First-principles data

* YScZn6 (P4/mmm, No. 123), copper incorporated on the zinc sublattice (next to 8 Zn), on 1 of 24 sublattice sites: r2SCAN meta-GGA density of electronic states g(E) within roughly 0.4 eV on either side of the Fermi level 0.270 states/eV per atom
* Y5Ge2O12 (C2/m, No. 12), zirconium incorporated on the yttrium sublattice (site 2 of 3), on 1 of 10 sublattice sites: DFT (PBEsol) density of electronic states g(E) within roughly 0.4 eV on either side of the Fermi level 0.571 states/eV per atom
* FeZrAs2 (P4/nmm, No. 129), neutral native arsenic interstitial, supercell size: 32 atoms: DFT (PBEsol) density of electronic states g(E) within roughly 0.4 eV on either side of the Fermi level 0.599 states/eV per atom
* NbB3 (C2/c, No. 15): rev-vdW-DF2 density of electronic states g(E) within roughly 0.4 eV on either side of the Fermi level 0.254 states/eV per atom
* NiAs-type AlAs: DFT (PBEsol) density of electronic states g(E) within roughly 0.4 eV on either side of the Fermi level 0.224 states/eV per atom
* Mg2Co2Si (P4/mbm): HSE06 hybrid DFT density of electronic states g(E) within roughly 0.4 eV on either side of the Fermi level 0.327 states/eV per atom
* Pt2Co3NiCu2Ru8 (I4mm, No. 107): DFT (PBEsol) density of electronic states g(E) within roughly 0.4 eV on either side of the Fermi level 1.276 states/eV per atom, spin polarization near EF -5.02 %, max. atomic spin moment ms 1.021 μB, enthalpy of mixing ΔH_mix from the P4mm end members PtNi2CuRu4 and PtCo2CuRu4 3.044 meV per atom
* ZrRhCuSi2 (I-4m2, No. 119), silver incorporated on the copper sublattice, on 1 of 5 sublattice sites: DFT-LDA density of electronic states g(E) within roughly 0.4 eV on either side of the Fermi level 0.491 states/eV per atom
* SrPt2B (P3212), P substituting for B, 1 in 9: HSE06 hybrid DFT density of electronic states g(E) within roughly 0.4 eV on either side of the Fermi level 0.277 states/eV per atom
* NbPd5 (C2/m, No. 12): DFT (PBEsol) density of electronic states g(E) within roughly 0.4 eV on either side of the Fermi level 0.795 states/eV per atom
* Pd25Ge9 (P-3, No. 147): r²SCAN+D3(BJ) density of electronic states g(E) within roughly 0.4 eV on either side of the Fermi level 0.404 states/eV per atom
* ordered Ta1.5Nb1.5Pt (R32, No. 155): DFT (PBEsol) density of electronic states g(E) within roughly 0.4 eV on either side of the Fermi level 1.014 states/eV per atom
* Ge5Si5C2 (P1), neutral Ge vacancy (site 2 of 5), 48-atom cell: r²SCAN+SOC density of electronic states g(E) within roughly 0.4 eV on either side of the Fermi level 0.147 states/eV per atom
* Hf3Sn2Se5Te5 (P1, No. 1), neutral native tellurium interstitial, supercell size: 30 atoms: rVV10 density of electronic states g(E) within roughly 0.4 eV on either side of the Fermi level 0.332 states/eV per atom
* YTi2Al4 (I4/mmm, No. 139): r2SCAN meta-GGA density of electronic states g(E) within roughly 0.4 eV on either side of the Fermi level 0.858 states/eV per atom
* Zr3AgZn2 (P4/mmm), V substituting for Zr (13-fold site), 1 in 12: DFT (PBEsol) density of electronic states g(E) within roughly 0.4 eV on either side of the Fermi level 0.909 states/eV per atom, spin polarization near EF -0.80 %, max. atomic spin moment ms 1.636 μB
* orthorhombic La2CuO4: r2SCAN meta-GGA density of electronic states g(E) within roughly 0.4 eV on either side of the Fermi level 0.138 states/eV per atom
* Hf2Pt9Sb (P4/mmm, No. 123): vdW-DF3-opt1 density of electronic states g(E) within roughly 0.4 eV on either side of the Fermi level 0.405 states/eV per atom
* Sn3Si3CGe5 (Cm), P substituting for Ge (site 1 of 5), 1 in 15: r2SCAN meta-GGA density of electronic states g(E) within roughly 0.4 eV on either side of the Fermi level 0.141 states/eV per atom
* Ca3Ag2Al9 (C2/m, No. 12): HSE06 hybrid DFT density of electronic states g(E) within roughly 0.4 eV on either side of the Fermi level 0.201 states/eV per atom
* pyrite-type PdSe2, indium incorporated on the palladium sublattice, on 1 of 8 sublattice sites: optB88-vdW density of electronic states g(E) within roughly 0.4 eV on either side of the Fermi level 0.554 states/eV per atom
* NbTi2Mo2S10 (Cm, No. 8), neutral sulfur vacancy (site 4 of 10), supercell size: 30 atoms: HSE12s density of electronic states g(E) within roughly 0.4 eV on either side of the Fermi level 0.233 states/eV per atom
* Ca2IrPd3Ga4 (P-4m2, No. 115): r²SCAN+SOC density of electronic states g(E) within roughly 0.4 eV on either side of the Fermi level 0.405 states/eV per atom
* hexagonal WC (P-6m2, No. 187), manganese incorporated on the tungsten sublattice, on 1 of 18 sublattice sites: AM05 density of electronic states g(E) within roughly 0.4 eV on either side of the Fermi level 0.163 states/eV per atom
* SrAg2Si2 (I4/mmm, No. 139): rSCAN density of electronic states g(E) within roughly 0.4 eV on either side of the Fermi level 0.296 states/eV per atom
* Y3Pt2Au3 (P31m, No. 157): r2SCAN meta-GGA density of electronic states g(E) within roughly 0.4 eV on either side of the Fermi level 0.531 states/eV per atom
* ScPdCu4 (F-43m): MS2 density of electronic states g(E) within roughly 0.4 eV on either side of the Fermi level 0.535 states/eV per atom
* MoPd2Au2 (P-3m1, No. 164): DFT (PBEsol) density of electronic states g(E) within roughly 0.4 eV on either side of the Fermi level 0.723 states/eV per atom
* Zr10Ga6N (P-31m, No. 162), neutral antisite nitrogen on the gallium sublattice, supercell size: 34 atoms: HSE12s density of electronic states g(E) within roughly 0.4 eV on either side of the Fermi level 0.603 states/eV per atom
* HfTi6Sn4 (R-3m, No. 166): HISS density of electronic states g(E) within roughly 0.4 eV on either side of the Fermi level 0.665 states/eV per atom
* B2 CoAl (Pm-3m), Pb substituting for Al, 1 in 16: HISS density of electronic states g(E) within roughly 0.4 eV on either side of the Fermi level 0.335 states/eV per atom
* CaGa3Al (I4mm), neutral Al vacancy, 25-atom cell: HSE06 hybrid DFT density of electronic states g(E) within roughly 0.4 eV on either side of the Fermi level 0.280 states/eV per atom